Computed values

r²SCAN run on HfN₄Y₄ (R-3m) finished: volume = 15.8 Å³/atom
r²SCAN run on BaS₄SiSr (P2₁/m) finished: bulk modulus = 36 GPa